Task: estimate the HSE03 result for the (11-20) face of Y2Ni2Te (yttrium nickel telluride) (space group P-6m2) (6.0 Å thin film).
Answer: calculated E_gap 0.00 eV

Q: What does TM give for the neutral Sb_{As} defect (site 1 of 2) in In3PAsSb (space group Pmm2) (24-site supercell, all Δμ = 0 relative to the elemental phases)?
A: The formation enthalpy is 0.39 eV.

Task: estimate the DFT (PBEsol) result for MgZnO2 (magnesium zinc oxide) (space group P-4m2).
Answer: ΔEf -2.05 eV per atom

Q: What does DFT (r2SCAN) give for the (0 0 1) face of ZrFe4Si2 (zirconium iron silicide) (space group P42/mnm) (5.5 Å thin film)?
A: The mean distance to the closest neighbouring atom is 2.433 Å, the film thickness (nucleus to nucleus) is 4.039 Å and the shortest nearest-neighbor distance is 2.364 Å.